First-principles data

In2Sr3P4 (Pnnm) was studied in an optimally tuned hybrid with spin-orbit coupling, where its calculated bandgap equals 1.43 eV.
Within r2SCAN, the (001) surface of CaAl2O4 (P21) is found to have a γ_surf of 1.39 J m⁻².
Within r2SCAN, Zn5Te4Se (I-4) is found to have a r2SCAN electronic dielectric constant of 7.59.
Within the study of doping limits (r2SCAN, against HSE06's band edges), BiY3O6 (R-3) is found to have a depth of the n-type pinning level below the bottom of the conduction band of 2.20 eV and a p-type Fermi-level pinning energy above the valence-band maximum of 0.54 eV.
Within HSE06, CdGdRbSe3 (Cmcm) is found to have a calculated smallest direct band-gap energy E_g,dir of 2.97 eV and a bandgap calculated with spin–orbit coupling (SOC) of 2.75 eV.
Within r2SCAN, KLaSiC4N8 (P2_12_12) is found to have a net magnetic moment μ of 0.00 μB per atom.
Within HSE06, AgMgGaSe3 (C222) is found to have a formation energy from the elements of -0.84 eV atom⁻¹.
BiScCa (I4/mmm) was studied in r2SCAN, where its weighted surface energy of the Wulff shape equals 0.61 J m⁻², its Wulff area fraction of the main facet family equals 54 %, its particle flatness (Wulff model) equals 1.6, its elongation of the Wulff polyhedron equals 1, its equilibrium crystal shape (ECS) sphericity Ψ equals 0.87 and its E_f of a 5 nm nanoparticle equals -0.674 eV atom⁻¹.
Within an optimally tuned hybrid (PBE-based, with a spin-orbit correction), MgSb2O4 (P4_2/mbc) is found to have a calculated E_g^dir − E_g (optimally tuned hybrid) of 0.00 eV.
Within an optimally tuned hybrid with spin-orbit coupling, Cs2CaH4 (I4/mmm) is found to have a calculated bandgap of 5.64 eV.
Within HSE06, AuCsTe (Pmma) is found to have a calculated bandgap of 1.77 eV.
Within r2SCAN, the InLaCa (0001) surface (P6_3/mmc) is found to have a γ_surf of 0.85 J m⁻².
Within optB86b-vdW, BiSbTe3 (R3m) is found to have a formation energy from the elements of -0.17 eV atom⁻¹.
Within r2SCAN+rVV10, the AlBiO3 (101) surface (Pcca) is found to have a γ_surf of 0.82 J m⁻².
the NbTa7Rh8Sr16O48 (110) surface (I4/m) was studied in r2SCAN, where its γ_surf equals 1.41 J m⁻².
Within r2SCANh, Bi8ScIn7O24 (P1) is found to have a calculated bandgap of 4.17 eV.